DFT results

Compound & Case & Theory & Remark & Result \\
\hline
otherwise H-passivated Si(001) 2×1 strained −3.0% in plane & reaction Cl* + H* → HCl(g) (recombinative desorption; both atoms leave one Si atom) with both atoms from the first of two neighbouring top atoms that aren't dimerised (SiH-Cl and SiH-H), 2.22 nm² cell & transition-state theory on ωB97M-V//r²SCAN+rVV10 with a CCSD(T) cluster correction & r2SCAN+rVV10 missed its lab check on barriers & lg(k/s⁻¹) at 400 °C -7.1; lg(k/s⁻¹) at 600 °C -2.3; lg(k/s⁻¹) at 800 °C 0.8; lg(k/s⁻¹) at 1000 °C 2.9 \\
amorphous SiO2 surface bearing 4.1 OH groups per nm² & reaction O-H* + (O)2SiHCl* → (O)3SiH* + HCl (later ligand exchange; following O-H* + SiHCl3 → O-SiHCl2* + HCl and then O-H* + O-SiHCl2* → (O)2SiHCl* + HCl; the grafted Si is bonded to two O of the surface), 1.45 nm² cell & transition-state theory on r²SCAN+rVV10 & this method missed its lab check on barriers; may be largely strain; one patch of a glass that a learned potential made & lg(k/s⁻¹) at 100 °C -14.9; lg(k/s⁻¹) at 200 °C -9.1; lg(k/s⁻¹) at 300 °C -5.4; lg(k/s⁻¹) at 400 °C -2.7 \\
stepped Si(001)-(2×1) with rebonded SB steps, H-terminated except at the reaction site & reaction Si2H6(g) → Si2H5* + H* (dissociative adsorption) at two neighbouring rebonded atoms at a step's foot (bare Ge and bare Ge), 4.73 nm² cell & transition-state theory on HSE06-D3(BJ)//r²SCAN+rVV10 & r2SCAN+rVV10 missed its lab check on barriers & log10 of the rate constant in s⁻¹ from the adsorbed state at 1000 °C 11.5 \\
clean AlN(0001) (2×2) Al-adatom surface & reaction NH3(g) → NH2* + H* (dissociative adsorption; NH2 goes to the Al rest atom and H to the Al adatom) at an adatom and the nearest rest atom (bare Al and bare Al), 1.00 nm² cell & transition-state theory on RPBE//r²SCAN+rVV10 & r2SCAN+rVV10 missed its lab check on barriers & log10 of the rate constant (s⁻¹) for reaction from the adsorbed state at 1100 °C 10.0; log10 of the rate constant (s⁻¹) for reaction from the adsorbed state at 1350 °C 10.5; log10 of the rate constant (s⁻¹) for reaction from the adsorbed state at 1600 °C 10.8 \\